Calculated properties

PET-MAD-S 1.6 (machine-learned potential) predicts that Ti3Cu4Si2 (space group P-62m, #189) has a C44 of 90.76 GPa, a Voigt-Reuss-Hill Poisson ratio ν_VRH of 0.284, a longitudinal wave velocity of the polycrystalline aggregate of 6.279 km s⁻¹, a polycrystalline shear wave velocity of 3.450 km s⁻¹ and an elastic Debye temperature θ_D of 481.1 K.

MEAM (force field) predicts that TiPd8 (space group I4/mmm) has a C44 of 73.50 GPa, a Voigt-Reuss-Hill Poisson ratio ν_VRH of 0.377, a longitudinal wave velocity of the polycrystalline aggregate of 4.788 km s⁻¹, a polycrystalline shear wave velocity of 2.130 km s⁻¹ and an elastic Debye temperature θ_D of 291.5 K.

PET-OMat-S (machine-learned potential) gives In2GaAs2Sb (space group P-3m1) a C44 of 27.33 GPa, a Voigt-Reuss-Hill Poisson ratio ν_VRH of 0.361, a longitudinal wave velocity of the polycrystalline aggregate of 3.422 km s⁻¹, a polycrystalline shear wave velocity of 1.596 km s⁻¹ and an elastic Debye temperature θ_D of 185.7 K.

PET-MAD-S 1.6 (machine-learned potential) predicts that InSbSnS (space group R3m, #160) has a C44 of 16.76 GPa, a Voigt-Reuss-Hill Poisson ratio ν_VRH of 0.343, a longitudinal wave velocity of the polycrystalline aggregate of 3.036 km s⁻¹, a polycrystalline shear wave velocity of 1.483 km s⁻¹ and an elastic Debye temperature θ_D of 158.1 K.

MACE-MPA-0 (machine-learned potential) predicts that YCo3Ir2 (space group P6/mmm, #191) has a C44 of 67.58 GPa, a frequency of the highest optical mode at Γ in the computed cell of 237.8 cm^-1, a Voigt-Reuss-Hill Poisson ratio ν_VRH of 0.307, a longitudinal wave velocity of the polycrystalline aggregate of 4.689 km s⁻¹, a polycrystalline shear wave velocity of 2.472 km s⁻¹ and an elastic Debye temperature θ_D of 330.3 K.

EAM (force field) gives CoNiCu (space group P4mm, #99) a C44 of 103.8 GPa, a Voigt-Reuss-Hill Poisson ratio ν_VRH of 0.305, a longitudinal wave velocity of the polycrystalline aggregate of 5.315 km s⁻¹, a polycrystalline shear wave velocity of 2.813 km s⁻¹ and an elastic Debye temperature θ_D of 417.6 K.

MACE-MPA-0 (machine-learned potential) predicts that SrMgIrO6 (space group P312, #149) has a C44 of 29.28 GPa, a Voigt-Reuss-Hill Poisson ratio ν_VRH of 0.337, a longitudinal wave velocity of the polycrystalline aggregate of 4.737 km s⁻¹, a polycrystalline shear wave velocity of 2.352 km s⁻¹ and an elastic Debye temperature θ_D of 322.2 K.

PET-OMAD-S (machine-learned potential) gives Nb2In5 (space group P4/mbm, #127) a C44 of 46.55 GPa, a Voigt-Reuss-Hill Poisson ratio ν_VRH of 0.259, a longitudinal wave velocity of the polycrystalline aggregate of 4.467 km s⁻¹, a polycrystalline shear wave velocity of 2.549 km s⁻¹ and an elastic Debye temperature θ_D of 305.1 K.

MEAM (force field) predicts that Fe6Co (space group R-3m) has a C44 of 71.11 GPa, a Voigt-Reuss-Hill Poisson ratio ν_VRH of 0.306, a longitudinal wave velocity of the polycrystalline aggregate of 6.098 km s⁻¹, a polycrystalline shear wave velocity of 3.226 km s⁻¹ and an elastic Debye temperature θ_D of 473.4 K.

revPBE0 predicts that ordered Mg0.5Hg0.5O (space group R-3m, #166) has a C44 of 5.71 GPa and a Voigt-Reuss-Hill Poisson ratio ν_VRH of 0.357.

PET-OMat-S (machine-learned potential) predicts that RuCoCu2 (space group P4/mmm, #123) has a C44 of 96.22 GPa, a Voigt-Reuss-Hill Poisson ratio ν_VRH of 0.352, a longitudinal wave velocity of the polycrystalline aggregate of 5.205 km s⁻¹, a polycrystalline shear wave velocity of 2.488 km s⁻¹ and an elastic Debye temperature θ_D of 360.9 K.

PET-MAD-S 1.6 (machine-learned potential) predicts that KBaBi (space group P63/mmc, #194) has a C44 of 17.00 GPa, a Voigt-Reuss-Hill Poisson ratio ν_VRH of 0.233, a longitudinal wave velocity of the polycrystalline aggregate of 2.748 km s⁻¹, a polycrystalline shear wave velocity of 1.621 km s⁻¹ and an elastic Debye temperature θ_D of 155.3 K.